First-principles data

## Hf$_{2}$InC MAX phase, +4.5% biaxial strain in the (0001) plane
PBE results
V/N: 19 Å³/atom

## In$_{2}$GaP$_{3}$ (P3m1)
GW (G0W0@PBE) results
calculated electronic band gap: 1.2 eV

## Pb$_{2}$HfSnO$_{6}$ (P4mm)
r2SCAN results
cell parameter a: 5.791 Å
c lattice constant: 4.157 Å
ρ: 9.622 g cm⁻³
average nearest-neighbor distance ⟨d$_{NN}$⟩: 2.143 Å

## BiSi$_{2}$NbO$_{8}$ (I$\bar{4}$m2)
PBE results
m$_{h}$* (harmonic average over directions): 0.592 m0